First-principles data

compound, space group, system, method, remark, result
zinc-blende BP, F-43m, "+1% uniaxial strain along [111], other dimensions held", PBE+D3(BJ), -, "energy relative to the unstrained cell 1.459 meV/atom; uniaxial stress, positive in tension 4.201 GPa"
zinc-blende gallium arsenide, "F-43m, No. 216", +1.5% equibiaxial strain in (001), GFN1-xTB (tight binding), -, "energy relative to the unstrained cell 2.557 meV/atom; mean in-plane stress, positive in tension 1.151 GPa"
2H-silver, -, +0.5% equibiaxial strain in (0001), PET-MAD-S 1.6 (machine-learned potential), -, "energy relative to the unstrained cell 0.418 meV/atom; mean in-plane stress, positive in tension 0.755 GPa"
zinc-blende beryllium sulfide, -, +1.6% [111] uniaxial strain, PET-MAD-S 1.6 (machine-learned potential), -, "energy relative to the unstrained cell 2.296 meV/atom; uniaxial stress, positive in tension 3.134 GPa"
body-centered tetragonal indium, -, +1% [100] uniaxial strain, r²SCAN, doubtful, energy relative to the unstrained cell -0.400 meV/atom
wurtzite ZnO, P63mc, +1.2% biaxial strain in the (0001) plane, rigid-ion Morse (force field), -, "energy relative to the unstrained cell 1.844 meV/atom; mean in-plane stress, positive in tension 2.058 GPa"
rock-salt calcium oxide, -, +1.2% equibiaxial strain in (001), PET-MAD-S 1.6 (machine-learned potential), -, "energy relative to the unstrained cell 2.868 meV/atom; mean in-plane stress, positive in tension 2.699 GPa"
rhombohedral Ba2CuO2Cl, "R-3m, No. 166", +1% [0001] uniaxial strain, PET-MAD-S 1.6 (machine-learned potential), -, "energy relative to the unstrained cell 0.378 meV/atom; uniaxial stress, positive in tension 0.481 GPa"
cubic aluminum arsenide, -, -0.8% [001] uniaxial strain, revPBE, -, "energy relative to the unstrained cell 0.347 meV/atom; uniaxial stress, positive in tension -0.577 GPa"
CuAu-ordered In0.5Ga0.5P, -, -2% equibiaxial strain in (001), MACE-MPA-0 (machine-learned potential), -, "energy relative to the unstrained cell 6.365 meV/atom; mean in-plane stress, positive in tension -2.161 GPa"
sphalerite-type cadmium telluride, -, +0.75% equibiaxial strain in (111), LDA, -, "energy relative to the unstrained cell 0.776 meV/atom; mean in-plane stress, positive in tension 0.585 GPa"
Zn2SSe, P-4m2, -2% biaxial strain in the (001) plane, PET-OMAD-S+D3(BJ) (machine-learned potential), -, "energy relative to the unstrained cell 4.316 meV/atom; mean in-plane stress, positive in tension -1.754 GPa"